Simulation summary

compound & space group & case & method & remark & result \\
\hline
alpha-Al2O3 & - & vacancy-gallium pair (V_O–Ga_Al), charge +1, spin 1/2, about C1 symmetry, nucleus: O with 4 Al at 1.88 to 1.96 Å, 3.13 Å from the atom with the most spin & PBEsol on HSE06 geometries & this charge is never the stable one & isotropic ¹⁷O HFCC -17.5 MHz; electron–nuclear dipolar coupling constant T for ¹⁷O (A∥ = A_iso + 2T) -4.23 MHz; ¹⁷O quadrupolar coupling constant CQ 2.55 MHz; net spin within the atom's Voronoi cell 0.035 electrons \\
monoclinic ZrO2 & P21/c & Cr on Zr's site, charge -1, spin 3/2, about C1 symmetry, nucleus: O with 1 Cr at 1.94 Å and 2 Zr at 2.05 to 2.07 Å, 1.94 Å from the atom with the most spin & DFT-HSE06 & - & isotropic ¹⁷O HFCC 2.51 MHz; electron–nuclear dipolar coupling constant T for ¹⁷O (A∥ = A_iso + 2T) 2.06 MHz; ¹⁷O quadrupolar coupling constant CQ -1.94 MHz; η_EFG 0.69; net spin within the atom's Voronoi cell 0.007 electrons; local s-channel spin population (PAW-sphere projection) -0.001 electrons \\